Calculated properties

polar orthorhombic (Pca21) HfO2 with Ba on 3.12% of the cation sites and compensating vacancies on 1.56% of the O sites, σ = 0, single SQS configuration, Hf31BaO63 by PBEsol (remark: not checked against measurements) -> arithmetic mean of the Voigt and Reuss bulk moduli 204 GPa, Hill shear modulus, GH 105 GPa
Gd,Ce-codoped polar orthorhombic (Pca2_1) HfO2 with Gd on 6.25% and Ce on 3.12% of the cation sites and compensating vacancies on 1.56% of the O sites, σ = 0, single SQS configuration, Hf29Gd2CeO63 by r2SCAN (remark: not checked against measurements) -> arithmetic mean of the Voigt and Reuss bulk moduli 209 GPa, Hill shear modulus, GH 104 GPa